formula & space group & functional & result & observed \\
\hline
LiSr5GdMg5O12 & P21 & HSE06 & calculated bandgap energy 4.72 eV & - \\
CaRh3Te6 & P-31m, no. 162 & r2SCAN & elastic shear modulus 17 GPa; tensile modulus 46 GPa & - \\
CaCu2Te2 & R-3m, no. 166 & optB86b-vdW & magnetic moment 0.00 μ_B/atom & - \\
Al16Fe7Ti6 & Fm-3m, no. 225 & r2SCAN & volumetric mass density 4.42 g/cm^3; E_hull (compound itself excluded from the hull) 51 meV atom⁻¹; cohesive energy E_c 4.41 eV atom⁻¹; density of states at the Fermi energy 0.46 per eV per atom & - \\
palmierite-type Ba3O8V2 & - & r2SCAN & volumetric mass density 5.16 g/cm^3; E_hull (compound itself excluded from the hull) -141 meV atom⁻¹; cohesive energy E_c 6.07 eV atom⁻¹ & density = 5.14 g/cm³ (hexagonal, 298 K) \\
N7Sc2Zr6 & Fm-3m, no. 225 & r2SCAN & volumetric mass density 6.41 g/cm^3; E_hull (compound itself excluded from the hull) 6 meV atom⁻¹; cohesive energy E_c 6.96 eV atom⁻¹; density of states at the Fermi energy 0.34 per eV per atom & - \\
AgH3HfZr(001) & P4/nmm, no. 129 & r2SCAN & work function Φ 4.00 eV & - \\
CdPdSb & F-43m, no. 216 & r2SCAN & volumetric mass density 8.61 g/cm^3; E_hull (compound itself excluded from the hull) -31 meV atom⁻¹; cohesive energy E_c 2.95 eV atom⁻¹; density of states at the Fermi energy 0.34 per eV per atom & - \\
Ba8Bi2O11 & Cm, no. 8 & r2SCAN & volumetric mass density 6.59 g/cm^3; E_hull (compound itself excluded from the hull) 48 meV atom⁻¹; cohesive energy E_c 4.91 eV atom⁻¹ & - \\
HfPb6Sn2Te13Y2 & P-1, no. 2 & r2SCAN+rVV10 & mean atomic volume 34.5 Å³/atom & - \\
HfPd7 & Fm-3m, no. 225 & r2SCAN & bulk modulus B 187 GPa & - \\
LaPd & Cmcm, no. 63 & r2SCAN & enthalpy of formation -0.84 eV atom⁻¹ & formation enthalpy = -150 kJ/mol (298 K, high temperature calorimetry) \\